Within r2SCAN-D4//ωB97X-D3(BJ), the Te(SH)⁺ + H + 2e⁻ channel in electron ionization of gaseous TeH(SH) (remark: not checked against measurements; a ground state's spin is unsure) is found to have a 0 K thermochemical threshold energy of 10.95 eV.
Within B2GP-PLYP-D3(BJ)//ωB97X-D3(BJ), the reaction SiF<sub>3</sub>(NH<sub>3</sub>)(g) + e⁻ → SiF<sub>2</sub>(NH<sub>3</sub>)⁻(g, weakly bound fragment complex) + F(g) (remark: not checked against measurements) is found to have a 0 K thermochemical threshold energy of 4.40 eV.
the AlBr + I⁺ + 2e⁻ channel in the electron ionization of gas-phase AlBrI was studied in ωB97M-V//ωB97X-D3(BJ) (remark: not checked against measurements), where its 0 K thermochemical threshold energy equals 11.69 eV.
the gas-phase dissociative electron attachment e⁻ + SH(NEt2) → S(NEt2)⁻ + H was studied in ωB97M-V//ωB97X-D3(BJ) (remark: not checked against measurements), where its 0 K thermochemical threshold energy equals 1.66 eV.